Rb<sub>3</sub>LiPtO<sub>4</sub> (C2/c); r²SCAN; binding energy per atom relative to free atoms (SOC included) 3.63 eV/atom
C<sub>13</sub>H<sub>13</sub>O<sub>5</sub>PW (P-1); r²SCAN+rVV10; binding energy per atom relative to free atoms (SOC included) 5.03 eV/atom
Rb<sub>3</sub>Y<sub>3</sub>PtO<sub>8</sub> (R-3m); r²SCAN; binding energy per atom relative to free atoms (SOC included) 5.34 eV/atom
C<sub>16</sub>H<sub>28</sub>N<sub>2</sub>O<sub>10</sub>PtS<sub>4</sub> (P-1); r²SCAN+rVV10; binding energy per atom relative to free atoms (SOC included) 4.49 eV/atom
Na<sub>3</sub>Ta<sub>3</sub>WN<sub>8</sub> (R-3m); r²SCAN; binding energy per atom relative to free atoms (SOC included) 5.69 eV/atom
ZnPtCl6 (C2); r²SCAN+rVV10; binding energy per atom relative to free atoms (SOC included) 2.86 eV/atom
C5H15Cl2NPW (P-1); r²SCAN+rVV10; binding energy per atom relative to free atoms (SOC included) 4.02 eV/atom
Pt<sub>2</sub>ZrO<sub>6</sub> (P-31m); r²SCAN; binding energy per atom relative to free atoms (SOC included) 5.28 eV/atom
Hf<sub>2</sub>ON<sub>2</sub> (P1); r²SCAN; binding energy per atom relative to free atoms (SOC included) 7.36 eV/atom
TiMnPtAl (F-43m); r²SCAN; binding energy per atom relative to free atoms (SOC included) 4.86 eV/atom
Cu<sub>4</sub>PtO<sub>5</sub> (P2/m); r²SCAN; binding energy per atom relative to free atoms (SOC included) 4.21 eV/atom
ordered Rb<sub>0.25</sub>Li<sub>0.75</sub>TaO<sub>3</sub> (Im-3); r²SCAN; binding energy per atom relative to free atoms (SOC included) 6.34 eV/atom
Na<sub>3</sub>IrF<sub>6</sub> (P2<sub>1</sub>/c); r²SCAN; binding energy per atom relative to free atoms (SOC included) 3.97 eV/atom
CaYIr (F-43m); r²SCAN; binding energy per atom relative to free atoms (SOC included) 4.69 eV/atom
Li<sub>3</sub>Ca<sub>2</sub>OsO<sub>6</sub> (C2/m); r²SCAN; binding energy per atom relative to free atoms (SOC included) 5.06 eV/atom
RbOsCl6 (R-3m); r²SCAN+rVV10; binding energy per atom relative to free atoms (SOC included) 3.24 eV/atom